Simulation summary

formula; system; method; remark; molecular adsorption energy (negative if bound) [eV]
bare TaN(100), cubic phase, distorted; "HfCl4 adsorbed on a full inhibitor layer of pyridine (bound by pyridine → C5H4N* + ½ H2; 5.2 per nm²), 1.54 nm² supercell"; r²SCAN+rVV10; "not checked against measurements; its electronic state is in doubt; the ideal slab's distortion is peculiar to this cell; the reference layer relaxed to a lower form"; -0.36